Ca<sub>2</sub>CuAu in #11 by DFT (r2SCAN) => ħω_p 4.49 eV, Fermi-surface rms average of v<sub>F</sub> 5.82 ×10⁵ m/s, ρ·λ 15.5 ×10⁻¹⁶ Ω m², smallest intraband plasma frequency 3.70 eV, maximum Drude plasma frequency 5.54 eV, ρ<sub>0λ</sub> along the best axis 11.0 ×10⁻¹⁶ Ω m²
TiIrZn2 in Pmmn by DFT (r2SCAN) => theoretical band-gap energy 0.00 eV
Ba<sub>3</sub>Ni<sub>2</sub>Sb<sub>4</sub> in #12 by r2SCAN+rVV10 => elastic constant C<sub>44</sub> 24.6 GPa, elastic constant C<sub>55</sub> 20.4 GPa, elastic constant C<sub>66</sub> 18.9 GPa, elastic constant C<sub>15</sub> 9.1 GPa, elastic constant C<sub>25</sub> 6.5 GPa, elastic constant C<sub>35</sub> 12.6 GPa
Ba<sub>3</sub>Sc<sub>2</sub>TaO<sub>9</sub> in #164 by DFT (r2SCAN) => theoretical E<sub>g</sub> (with SOC) 0.00 eV
GaGeS in #166 by r2SCAN+rVV10 => bulk modulus K 42 GPa
Eu<sub>3</sub>AsSe<sub>2</sub> in #71 by r2SCAN+rVV10 => principal EFG component V<sub>zz</sub> at the As site 1.06 ×10²¹ V/m², quadrupole asymmetry parameter for arsenic 0.96, modulus of the arsenic nuclear quadrupole coupling e²Qq/h 7.97 MHz, highest ν<sub>NQR</sub>(As) 4.55 MHz, principal EFG component V<sub>zz</sub> at the Se site -0.78 ×10²¹ V/m², quadrupole asymmetry parameter for selenium 0.45
CaCu<sub>5</sub>In<sub>7</sub> in #44 by DFT (r2SCAN) => Re ε<sub>r</sub> at 633 nm wavelength -21, optical dielectric constant (imaginary part, 633 nm) 29
BaPtSb in #187 by r2SCAN+rVV10 => ε″ (interband, 3 eV) 3.0, ε″ (interband, 5 eV) 6.5
Na<sub>3</sub>LiRu<sub>2</sub>O<sub>6</sub> in #12 by DFT (r2SCAN) => net magnetic moment μ 0.00 μB/atom
LiTaO<sub>2</sub> in #194 by r2SCAN shifted to the HSE06 gap => zero-frequency electronic refractive index 2.64, ε<sub>inf</sub> 6.96, index of refraction n for 589 nm light 2.86, long-wavelength refractive-index anisotropy 0.821, Δn at 589 nm 1.071, photon energy at which the direct absorption coefficient reaches 1 μm⁻¹ 2.71 eV
Sc<sub>3</sub>PdAu<sub>2</sub> in #123 by DFT (r2SCAN) => density of states at the Fermi level 0.60 per eV per atom
Sc<sub>2</sub>TiIn in #63 by DFT (r2SCAN) => Sc-3d N(E<sub>F</sub>) per eV per Sc atom 0.53, Ti-3d N(E<sub>F</sub>) per eV per Ti atom 0.75, In-5s N(E<sub>F</sub>) per eV per In atom 0.007, In-5p N(E<sub>F</sub>) per eV per In atom 0.23